r2SCAN+rVV10 run on clean In0.5Ga0.5As(110), O atom (bonded to C, and to Ga of the surface; accepting an H bond from O) of intact adsorbed hexafluoroacetylacetone (enol), coverage 0.69 per nm² (remark: the alloy is an ordered stand-in) finished: O-C bond distance = 1.32 Å, O(adsorbate)-Ga(surface) bond distance = 1.94 Å, H···A hydrogen-bond length (accepted from O) = 1.63 Å, height z (z = 0 at the top heavy atom of the adsorbate-free surface) = 1.2 Å
RPBE on rescaled r2SCAN geometries run on orthorhombic NiSi (No. 62), free-standing 1.17 nm thick (010) film, 7 atomic layers, with 3.5 Cl atoms/nm² adsorbed in an ordered layer on the top face finished: electronic density of states D(E_F) per atom of the conducting material = 0.330 states/(eV atom)
LAK on r2SCAN geometries run on a-InGaO (In:Ga = 1:1), O atom (bonded to 1 In and 2 Ga; 2.72 Å from the defect) at an O vacancy with one H 2.5 Å away (charge -1; as H on metal; the missing O was bonded to 3 In; the metals nearest to the vacant site are In at 1.6 Å, In at 1.9 Å, In at 2.2 Å, Ga at 3.2 Å and In at 3.5 Å) (remark: such values missed their lab check; a learned potential made the glass; metals trap two of the electrons, and in HSE06 such forms are almost never as stable as charge +1) finished: oxygen-17 quadrupolar coupling C_Q = 6.11 MHz
LAK on r2SCAN geometries run on amorphous indium gallium zinc oxide with an atomic ratio of In:Ga:Zn = 2:1:1, O atom (neighbours In at 2.00 Å (which has 4 O), In at 2.08 Å (6 O), In at 2.14 Å (4 O); 3.24 Å from the defect) at an O vacancy holding one H (charge -1; as H on metal; the missing O was bonded to 3 In and 1 Zn; nearest metals Zn at 1.7 Å, In at 1.9 Å, In at 2.0 Å, In at 2.4 Å and Ga at 3.7 Å) (remark: such values missed their lab check; a learned potential made the glass; it may ionize in a larger cell; metals trap two of the electrons, and in HSE06 such forms are almost never as stable as charge +1; the sign means little, as η is near 1) finished: oxygen-17 quadrupolar coupling C_Q = -5.17 MHz, quadrupolar asymmetry = 0.89
r2SCAN run on hexagonal WC (No. 187), vacancy-mediated migration of Ge, on W's site, paired with a vacancy of W (remark: not checked against measurements) finished: vacancy–solute binding energy, positive for attraction = 0.88 eV
HSE06 on r2SCAN+rVV10 geometries run on antipolar orthorhombic (Pbca) ZrO2 with Mg on 6.25% of the cation sites and compensating vacancies on 3.12% of the O sites, clamped to the polar phase's (111) plane at -2% biaxial strain, in its own lowest orientation, one quasi-random Zr30Mg2O62 cell (remark: not checked against measurements) finished: computed VBM–CBM gap (counting any defect levels) = 5.28 eV
r2SCAN molecular dynamics run on AlN(0001), with NH2 on three in four of the top Al atoms and NH3 on the rest, then modified (NH2 replaced by Cl: 1.0 per nm²), recoil ejection of Cl from the surface, kick along the outward normal to the Cl atom, which has 1 Cl-Al bond to the surface and lies 0.22 Å below the highest atom, 1.00 nm² cell at 0 K (remark: not checked against measurements; it probably comes clear as an ion, and the cost of making it neutral is counted) finished: outward E_kin of Cl after escape (estimate for 6.736 eV recoil) = 0.01 eV
r2SCAN run on cubic Mo3Si (No. 223), Ca substitutional on Si (Ca_Si) finished: partial charge on calcium from Bader analysis = 1.02 e, magnetic moment on the Ca atom = 0 μB, relaxation volume = 10.7 Å^3, closest Ca-Mo contact = 2.83 Å
harmonic transition-state theory on RPBE//rev-vdW-DF2 run on reaction Ru(CH2CHCHCH2)(PhEt)* → Ru(PhEt)* + CH2CHCHCH2* on Ru(0001) precovered with 7.5 NH per nm², 1.59 nm² cell, PhEt: ethylbenzene (remark: the layer has a lower arrangement that the search missed; the barrier may be far too high, as the path may not begin at the reactant's lowest pose; a lower path may have been missed; only an estimate, as no saddle converged; may be too fast, as any rise to the separated fragments isn't counted) finished: log10 of the reactive sticking probability at 300 °C, assuming no blocking by the layer = -30.8
r2SCAN+rVV10 run on substitutional La_Hf defect at the (010) 180° domain wall of Pca2_1 Hf0.5Zr0.5O2, with the tetragonal pattern kept and the polar layers in register, cations ordered in planes that alternate along c, at -1% biaxial strain across the polar axis, charge -1, defect at (0, 0, 0) of the non-polar parent's cell, one defect per 53 Å² of wall, wall moving with oxygen staying in its cation tetrahedron (remark: not checked against measurements) finished: domain-wall motion barrier without the defect, for the same wall area = 0.097 eV
r2SCAN+rVV10 run on Q³ α-cristobalite SiO2(101) surface (4.9 SiOH nm⁻²), band of the antisymmetric N-C stretch of CH3 bonded to N (the highest in wavenumber of 3 such; one mode per cell) at the reacting site after the step Hf-O-H* + SiH(NMe2)3 → Hf-O-SiH(NMe2)2* + HNMe2 (earlier: HfCl4 binds at O-H and loses Cl as HCl, then H2O replaces the grafted group's Cl with OH, releasing HCl (three times)), 1.6 nm² cell (remark: the product may have lower forms) finished: average bond length for the stretching mode = 1.451 Å, Cartesian interatomic force constant along the bond = 21.2 eV/Å²
PBEsol run on bare InAs(110), band of the In-Cl stretch of Cl bonded to In (one mode per cell) at the reacting site after the step MoO2Cl2 → MoO2Cl* + Cl*, 1.6 nm² cell (remark: the product may have lower forms) finished: average bond length for the stretching mode = 2.382 Å